Simulation summary

Compound	System	Method	Remark	Result
interstitial H at the Σ3 (111)[1-10] symmetric tilt grain boundary in fluorite NiSi2	one solute atom per 0.88 nm²	RPBE	not checked against measurements	most negative segregation energy from an interstitial site in bulk NiSi2 (negative if segregation is favoured) -1.37 eV
interstitial N at the metastable form of the coincidence interface of Si-terminated NiSi2(111) with N-terminated TiN(111)	most stable interstitial site, solute density one per 0.88 nm², cells matched 7:12 at the surfaces, in-plane twist 10.9°, TiN strains -2.8% and -2.8%	DFT-r2SCAN	not checked against measurements; an idealized interface, with no sites tried inside the TiN; the clean interface may be only metastable	solute segregation energy from a bulk interstitial position in NiSi2 (negative for binding) -1.77 eV
interstitial N at the Si-terminated NiSi2(111)/Si-terminated 3C-SiC(111) coincidence interface	one solute atom per 1.13 nm², with SiC strained 2.9% and 2.9% to fit a 9:13 surface-cell match at 13.9° rotation	DFT-PBEsol	not checked against measurements; an idealized interface, with no sites tried inside the SiC	most negative segregation energy from an interstitial site in bulk NiSi2 (negative if segregation is favoured) -1.72 eV
interstitial N at the metastable form of the coincidence interface of Si-terminated NiSi2(111) with O-terminated α-quartz SiO2(0001)	one solute atom per 0.88 nm², matched at 7:4 surface cells, rotated by 19.1°, SiO2 strained by 2.4% and 2.4%	DFT-r2SCAN	not checked against measurements; an idealized interface, with no sites tried inside the SiO2; the partner has distorted; the clean interface may be only metastable	most negative segregation energy from an interstitial site in bulk NiSi2 (negative if segregation is favoured) -2.86 eV